Task: estimate the DFT-r2SCAN result for O7PbPdPr2 (space group Imma).
Answer: ΔE<sub>f</sub> -2.13 eV/atom

Q: What does DFT-r2SCAN give for Na26Li2Mg24RhBi25 (space group P2)?
A: The ΔE<sub>f</sub> is -0.49 eV/atom.

Q: What does r²SCAN+rVV10 give for Cd<sub>3</sub>N<sub>2</sub> (space group Ia-3) (no spin)?
A: The ΔE<sub>f</sub> is 0.39 eV/atom.
In experiments on Cd3N2 (Ia-3), the formation enthalpy is 39.8 kcal/mol (298 K).

Task: estimate the DFT-r2SCAN result for Ga<sub>2</sub>S<sub>3</sub> (space group Imm2).
Answer: ΔE<sub>f</sub> -0.81 eV/atom
As measured, Ga2S3 (Cc) has a formation enthalpy of -516.3 kJ/mol, or -1.07 eV/atom (298 K).

Task: estimate the r²SCAN+rVV10 result for LaAl<sub>3</sub>Te<sub>6</sub> (space group P4/ncc).
Answer: ΔE<sub>f</sub> -0.85 eV/atom

Q: What does DFT-r2SCAN give for RbTa<sub>22</sub>Nb<sub>4</sub>S<sub>4</sub> (space group P4/mmm)?
A: The ΔE<sub>f</sub> is -0.34 eV/atom.

Task: estimate the OFR2 result for C49 HfSi2 (space group Cmcm).
Answer: ΔE<sub>f</sub> -0.54 eV/atom

Task: estimate the DFT-r2SCAN result for YRhGeO5 (space group Pbam).
Answer: ΔE<sub>f</sub> -2.21 eV/atom